DFT results

[r2SCAN+U+rVV10] PbFe7(SO4)8(OH)7·H2O (space group P1): energy gain of the FM state over the most stable alternative spin configuration = -59 meV per magnetic atom
[r2SCAN meta-GGA] Na2CaMn2GeV2O12 (space group I41/acd): energy gain of the FM state over the most stable alternative spin configuration = -7 meV per magnetic atom
[r2SCAN meta-GGA] Ta-Co-Ir compound Ta2Co5Ir (space group P4/mmm): energy gain of the FM state over the most stable alternative spin configuration = 11 meV per magnetic atom
[r2SCAN+U] Li2Ni2Mo3O12 (space group P-1): energy gain of the FM state over the most stable alternative spin configuration = -2 meV per magnetic atom
[r2SCAN+U+rVV10] Cu2Ti5O12 (copper titanium oxide) (space group P21/c): energy gain of the FM state over the most stable alternative spin configuration = -23 meV per magnetic atom
[r2SCAN meta-GGA] Ag5Nb8O24 (silver niobium oxide) (space group P222) (remark: the magnetic order is undecided): energy gain of the FM state over the most stable alternative spin configuration = 4 meV per magnetic atom
[r2SCAN meta-GGA] Co3Rh3Al2 (space group P4/mmm) (remark: the magnetic order is undecided): energy gain of the FM state over the most stable alternative spin configuration = 2 meV per magnetic atom
[r2SCAN meta-GGA] Th-Co compound ThCo3 (space group R-3m): energy gain of the FM state over the most stable alternative spin configuration = -27 meV per magnetic atom
[r2SCAN+U] MnO (manganese oxide) (space group P63/mmc): energy gain of the FM state over the most stable alternative spin configuration = -90 meV per magnetic atom
[r2SCAN meta-GGA] LiSr2IrO6 (lithium strontium iridium oxide) (space group I4/m): energy gain of the FM state over the most stable alternative spin configuration = 5 meV per magnetic atom
[r2SCAN+rVV10] RbSr5Cr8P8 (rubidium strontium chromium phosphide) (space group P4/mmm): energy gain of the FM state over the most stable alternative spin configuration = -184 meV per magnetic atom
[r2SCAN meta-GGA] Cu2VBr5 (copper vanadium bromide) (space group I4/m): energy gain of the FM state over the most stable alternative spin configuration = 43 meV per magnetic atom